[PBEsol] WTi₃O₈ (Immm), V(Ti)⁰ center (site 2 of 2), 36-atom supercell, elemental reference states (remark: doubtful): E_f = 4.04 eV